Simulation summary

Q: What does r²SCAN+rVV10 give for a surface Mo atom (bonded to H and 10 Mo, and to Si of the adsorbate; level with the adsorbate-free surface's top heavy atom; one of 3 alike) beside the adsorbed product of the step SiH2* → SiH* + H* (earlier: SiH4 dissociates at its bond to H, then the fragment gives H to the face) on clean Mo(110) surface (coverage 0.89 per nm²) (remark: the product may have lower forms)?
A: The bond length Mo-H is 1.97 Å, the shortest bond length Mo-Mo is 2.69 Å, the longest bond length Mo-Mo is 3.27 Å and the bond length Mo-Si (to the adsorbate) is 2.44 Å.

Q: What does DFT-r2SCAN give for an O atom (bonded to 1 Ga and 2 Zn at 1.82 to 1.98 Å) in amorphous 4:2:3 indium-gallium-zinc oxide (defect-free, quenched sample 5) (remark: such values missed their lab check; a learned potential made the glass)?
A: The quadrupole coupling C_Q of ¹⁷O is 6.16 MHz and the field-gradient asymmetry η is 0.31.

Task: estimate the r²SCAN+rVV10 result for the reaction O(surface) + 2 HCl(g) → 2 Cl(surface) + H2O(g) on initially bare NiO(100), after replacing 5.8 O per nm² by 2 Cl each (1.38 nm² cell) (remark: not checked against measurements; a rebuilt layer, which a real surface needn't reach).
Answer: mean reaction energy (from zero up to this coverage) -1.51 eV and mean reaction energy (from 2.9 per nm² up to this coverage) -1.51 eV

Q: What does HSE06 on r²SCAN geometries give for an O atom (bonded to 2 In, 1 Ga and 1 Zn; to 2 In and 1 Zn without the defect; 2.94 Å from the defect) at an O vacancy holding one H (charge -1; as H on metal; the missing O was bonded to 3 In; nearest metals In at 2.1 Å, In at 2.1 Å, In at 2.2 Å, Ga at 3.3 Å and In at 3.3 Å) in amorphous In-Ga-Zn oxide (In:Ga:Zn = 2:1:2) (remark: such values missed their lab check; a learned potential made the glass; metals trap two of the electrons, and in HSE06 such forms are almost never as stable as charge +1)?
A: The quadrupole coupling C_Q of ¹⁷O is -3.43 MHz.

Q: What does HISS + transition-state theory with r²SCAN prefactors give for hydrogen interstitial (H_i) in a-InGaZnO4 quenched at a rate of 3 K/ps (168-atom sample no. 4) (remark: a learned potential made the glass; the activation energy is too high, to judge by measurements)?
A: The activation energy of the defect's diffusivity (charge +1, 100 to 400 °C) is 1.28 eV and the log10 of the diffusivity's Arrhenius prefactor in cm²/s (charge +1, 100 to 400 °C) is -1.5.

Q: What does RPBE give for Si at the Σ5 (310)[001] symmetric tilt grain boundary in bcc W (one solute atom per 0.79 nm²) (remark: only its sign in r2SCAN was checked against measurements)?
A: The Rice-Wang change in the work of separation per solute atom (negative if embrittling) (solute at its most stable site on either fracture surface) is -1.50 eV.

Q: What does r²SCAN + Landauer transport give for the CsCl-type RuAl(110) / C54 TiSi2(001) junction (listed from the bottom up, matched at 8:5 surface cells, strained by up to 1.1%, each crystal's close-packed rows turned from the last one's by 24°, with a the shortest axis and c the longest) (remark: this method missed its lab check on sharp joins of pure metals; an idealized interface; it has moments that may be an artifact)?
A: The specific resistance is 2.00 fΩ m², the mean electron reflection probability (incident from the lower RuAl) is 77.7 %, the mean electron reflection probability (incident from the upper TiSi2) is 42.7 % and the Landauer conductance per area is 0.3013 ×10¹⁵ S/m².

Q: What does DFT-r2SCAN give for the 22 O atoms (those within 4 Å of the defect) at an O vacancy holding one H (charge -1; as H on metal; the missing O was bonded to 1 In, 2 Ga and 1 Zn; nearest metals Ga at 1.8 Å, In at 2.0 Å, In at 2.2 Å, Zn at 2.5 Å and In at 3.2 Å) in amorphous 1:2:1 indium-gallium-zinc oxide (remark: not checked against measurements; a learned potential made the glass; the structure isn't a minimum in HSE06; metals trap two of the electrons, and in HSE06 such forms are almost never as stable as charge +1; without the cell's charged background, about 0.2 eV higher per unit of positive charge)?
A: The mean initial-state O 1s binding-energy shift (relative to the same atoms without the defect) is -0.16 eV.